First-principles data

Formula & Space group & Case & Method & Remark & Shortest interatomic distance [angstrom] \\
\hline
Cs$_{2}$TeCl$_{6}$(111) surface & Fm$\bar{3}$m, #225 & film 11.6 angstroms in thickness & LDA & doubtful & 2.532 \\
In$_{2}$Al$_{2}$S$_{5}$O & C2, #5 & - & PBEsol & - & 2.046 \\
HfTiGe$_{2}$Si$_{2}$ & C2, #5 & - & PBEsol & - & 2.601 \\
Ga3NPAs & Cm & - & PBEsol & - & 1.955 \\
Ge$_{3}$Si$_{6}$C & Cm, #8 & - & PBEsol & - & 2.013 \\
AgAl$_{5}$ & C2/m, #12 & - & PBE & - & 2.829 \\
MgSiO$_{3}$ & C2/m, #12 & - & PBEsol & - & 1.624 \\
NaLaAg$_{2}$Zn$_{2}$ & Cm, #8 & - & PBEsol & - & 2.564 \\
beta-Li$_{2}$SO$_{4}$ & P2$_{1}$/c, #14 & - & PBE & - & 1.489 \\
Ga$_{5}$AlP$_{6}$ & Cm, #8 & - & PBEsol & - & 2.354 \\
InGaPAs & Cm, #8 & - & PBE & - & 2.380 \\
SnGeTe$_{2}$ & C2/m, #12 & - & PBEsol & - & 2.958 \\
TiTaSi$_{4}$ & P2/c, #13 & - & PBEsol & - & 2.494 \\
Zr$_{2}$Ti$_{3}$N$_{5}$ & C2/m, #12 & - & PBEsol & - & 2.087 \\
ZnSnO3 & C2/m & - & PBE & - & 1.936 \\
β-Y$_{2}$Si$_{2}$O$_{7}$ & - & - & PBEsol & - & 1.630 \\